Simulation summary

formula; case; theory; remark; standard deviation over sites at the top of the valence band of the formation energy (charge +2) [eV]
self-trapped holes (a peroxide at charge +2) in amorphous InGaZnO4 of low density (4.75 g/cm³); Fermi level at the conduction band minimum, against the perfect film; HSE06; "a learned potential made the glass; not checked against measurements, and a related check on crystals missed"; 0.21